First-principles data

At the PBEsol level, Ti substituting for Sc at the Σ5 (210)[001] symmetric tilt grain boundary in L12 Al3Sc (0.89 solute atoms per nm²) (remark: not checked against measurements) shows a segregation energy from the same sort of site in bulk Al3Sc (negative if bound) at the most stable site of -0.06 eV.